First-principles data

Co3TeO8 (P1); r2SCAN+U shifted to the HSE06 gap; zero-frequency electronic refractive index 2.83; high-frequency relative permittivity 8.02; index of refraction n for 589 nm light 2.45; double refraction at long wavelengths 0.466; birefringence at 589 nm 1.693; lowest photon energy with direct absorption coefficient α_dir ≥ 1 μm⁻¹ 1.35 eV